Computed values

r2SCAN+rVV10 predicts that AlMe3 adsorbed on hydroxylated α-Al2O3(0001), with 15.3 bridging OH per nm² (adsorbed without dissociation, 0.73/nm²) has a deformation energy of the surface of 0.39 eV, a deformation energy of the adsorbate of 0.69 eV, an interaction energy of the deformed adsorbate and surface of -2.79 eV and a nonlocal dispersion term of the adsorption energy of -0.39 eV.
r2SCAN+rVV10 gives W(NtBu)2(NMe2)2 adsorbed on β-Si3N4(0001) with 6.0 F and 6.0 NH per nm² (adsorbed without dissociation, 0.67/nm²) a deformation energy of the surface of 0.01 eV, a deformation energy of the adsorbate of 0.03 eV, an interaction energy of the deformed adsorbate and surface of -0.79 eV and a nonlocal dispersion term of the adsorption energy of -0.65 eV.
r2SCAN+rVV10 gives MeOH adsorbed on chlorinated rutile TiO2(110), with 2.6 terminal Cl and 2.6 bridging Cl per nm² (coverage 0.87 per nm², intact) a deformation energy of the surface of 0.34 eV, a deformation energy of the adsorbate of 0.09 eV, an interaction energy of the deformed adsorbate and surface of -1.94 eV, a nonlocal dispersion term of the adsorption energy of -0.28 eV, a zero-point energy change on adsorption of 0.06 eV and a highest harmonic wavenumber of the adsorbate of 3326 cm-1.
r2SCAN+rVV10 predicts that Hf(NEtMe)4 adsorbed on hydroxylated monoclinic ZrO2(-111), with 4.5 bridging OH per nm² (coverage 0.75 per nm², intact) (remark: at best metastable, as a reacted form is lower in r2SCAN+rVV10; a bond of the surface opens) has a deformation energy of the surface of 1.35 eV, a deformation energy of the adsorbate of 3.03 eV, an interaction energy of the deformed adsorbate and surface of -6.48 eV and a nonlocal dispersion term of the adsorption energy of -1.27 eV.
r2SCAN+rVV10 predicts that AlMeCl2 adsorbed on amorphous SiO2 with 4.1 OH per nm² (adsorbed without dissociation, 0.69/nm²) (remark: one small patch, and a learned potential made the glass; the surface is metastable, as it has a lower form) has a deformation energy of the surface of 0.49 eV, a deformation energy of the adsorbate of 0.44 eV, an interaction energy of the deformed adsorbate and surface of -2.67 eV and a nonlocal dispersion term of the adsorption energy of -0.21 eV.
r2SCAN+rVV10 predicts that Zr(NEtMe)4 adsorbed on bare Si(100), with buckled dimers (p(2×2)) (adsorbed without dissociation, 0.42/nm²) (remark: partly dissociated, with a bond stretched by over 18%) has a deformation energy of the surface of 0.94 eV, a deformation energy of the adsorbate of 2.86 eV, an interaction energy of the deformed adsorbate and surface of -8.11 eV and a nonlocal dispersion term of the adsorption energy of -0.96 eV.
r2SCAN+rVV10 gives W(110) with adsorbed HCl and no other surface species or termination layer (adsorbed without dissociation, 0.88/nm²) (remark: at best metastable, as a reacted form is lower in r2SCAN+rVV10) a deformation energy of the surface of 0.05 eV, a deformation energy of the adsorbate of 0.00 eV, an interaction energy of the deformed adsorbate and surface of -0.48 eV, a nonlocal dispersion term of the adsorption energy of -0.18 eV, a zero-point energy change on adsorption of 0.03 eV and a highest harmonic wavenumber of the adsorbate of 2771 cm-1.
r2SCAN+rVV10 gives Zr(NMe2)4 adsorbed on chlorinated monoclinic HfO2(-111), with 2.3 terminal Cl and 6.9 bridging Cl per nm² (coverage 0.76 per nm², intact) a deformation energy of the surface of 0.01 eV, a deformation energy of the adsorbate of 0.06 eV, an interaction energy of the deformed adsorbate and surface of -0.81 eV and a nonlocal dispersion term of the adsorption energy of -0.62 eV.